First-principles data

DFT-PBEsol gives Mn2Co2SiGe in P-6m2 a lattice parameter a of 3.969 Å, a lattice parameter c of 4.966 Å, a density ρ of 8.052 g/cm^3, a mean NN distance of 2.340 Å and a shortest interatomic contact of 2.291 Å. DFT (r2SCAN) predicts that PdAuIn4 in P4/mmm has a lattice parameter a of 4.564 Å, a lattice parameter c of 6.512 Å, a density ρ of 9.337 g/cm^3, a mean NN distance of 2.782 Å and a shortest interatomic contact of 2.771 Å.